DFT results

| Compound | Space group | System | Functional | Remark | Result |
|---|---|---|---|---|---|
| (101) surface of α-cristobalite SiO$_2$ with 4.9 Q³ silanols/nm² | - | band of the skeletal bend at N bonded to two C, Hf and Mg (mixed with the Hf-N stretch of N bonded to two C, Hf and Mg; one mode per cell) at the reacting site after the step Mg-O-H* + Hf(NMe2)4 → Mg-O-Hf(NMe2)3* + HNMe2 (earlier: MgCp2 binds at O-H and loses Cp as CpH, then H2O replaces the grafted group's Cp with OH, releasing CpH), lateral cell size 1.6 nm² | DFT (PBEsol) | such values missed their lab check in r2SCAN+rVV10; the product may have lower forms | harm. freq. 477 1/cm |
| SiH$_2$Cl$_2$* → SiH$_2$Cl* + Cl* on the Si-terminated CoSi$_2$(111) surface with 3.6 CO/nm² preadsorbed | - | simulation cell of 1.12 nm² in the surface plane | rev-vdW-DF2 | this method missed its lab check on clean surfaces' barriers | reaction barrier measured from the adsorbed reactant 0.82 eV; reverse activation barrier from the separately adsorbed products 1.16 eV; E$_{TS}$ relative to the gas-phase reactant 0.37 eV; change in transition-state energy from the clean surface, with both energies relative to the gas -0.07 eV |
| non-crystalline In–Ga–Zn oxide with [In]:[Ga]:[Zn] = 2:1:3 | - | O atom (bonded to 2 In, 1 Ga and 1 Zn; 2.73 Å from the defect) at an O vacancy holding one H (charge +1; as H on metal; the missing O was bonded to 2 In and 2 Zn; nearest metals Zn at 2.0 Å, In at 2.1 Å, In at 2.4 Å, Zn at 2.5 Å and Zn at 3.5 Å) | HSE06 on r2SCAN geometries | such values missed their lab check; a learned potential made the glass | ¹⁷O quadrupole coupling constant (C_Q) -2.24 MHz |
| MoO$_2$Cl$_2$ on the (321) surface of molybdenum precovered with 7.2 chlorine atoms per nm² | - | simulation cell of 1.11 nm² in the surface plane | optB88-vdW//rev-vdW-DF2 | a rough estimate, and no saddle | energy barrier for the molecule to penetrate the adlayer, relative to the gas phase 0.03 eV |
| (CH$_3$)$_3$CNH$_2$(ads) → CH$_3$C(CH$_2$)(CH$_3$)NH$_2$(ads) + H(ads) on Rh(111) at a Cl precoverage of 6.0 nm⁻² | - | simulation cell of 1.01 nm² in the surface plane | RPBE//rev-vdW-DF2 | the barrier may be too high, as the path starts above the reactants' lowest state; any barrier to entering the layer is left out | E$_{TS}$ relative to the gas-phase reactant 1.28 eV |
| monoclinic hafnia | P2$_1$/c | palladium at the hafnium position (PdHf), charge +1, spin 1/2, about C1 symmetry, nucleus: Hf with 7 O at 2.04 to 2.32 Å, 2.32 Å from the atom with the most spin | r2SCAN on HSE06 geometries | hardly checked against measurements for such a metal; the isotropic part lacks core polarization | ¹⁷⁷Hf Fermi contact hyperfine interaction -12.2 MHz; ¹⁷⁷Hf dipolar HFC A$_{dip}$ (A∥ = A$_{iso}$ + 2A_dip) -0.57 MHz |
| 2×1-reconstructed (100) face of germanium with each row consisting of identically oriented OH–Ge–Ge–H dimers | - | band of the O-H stretch of OH bonded to Ge (4 modes per cell) at the reacting site before the step O-H* + HfCl4 → O-HfCl3* + HCl, lateral cell size 1.3 nm² | r2SCAN+rVV10 | not checked against measurements | per-cell infrared absorption intensity for light polarized normal to the surface 66 km/mol |
| wurtzite AlN with Be on 16.7% of the cation sites and Si on 16.7% of the cation sites | - | stress-free, one quasi-random Al32Be8Si8N48 cell, uniform polarization reversal through the layered hexagonal structure | DFT (LDA) | the same calculation in r2SCAN+rVV10 missed its lab check; real films switch at far lower fields | E$_c$,int from the path's maximum slope, forward direction 31.8 MV/cm; intrinsic switching field from the maximum slope of the energy path, backward 32.1 MV/cm |